First-principles data

Sc on Hf's site next to Sc on Hf's site in HfZrO4 (Pc) (polar orthorhombic phase, Hf and Zr in alternate (001) planes, charge -1, spin 1/2, about C1 symmetry, nucleus: Sc with 7 O at 2.06 to 2.30 Å, part of the defect, 2.25 Å from the atom with the most spin) was studied in HSE06 hybrid DFT (remark: transition-metal guests' couplings missed their lab check; this charge is never the stable one), where its smallest-magnitude principal value of the ⁴⁵Sc hyperfine tensor equals -10.3 MHz, its ⁴⁵Sc A-tensor principal component of intermediate magnitude equals -11.4 MHz, its largest-magnitude principal value of the ⁴⁵Sc hyperfine tensor equals -11.9 MHz and its core contribution to the ⁴⁵Sc Fermi contact term equals 1.35 MHz.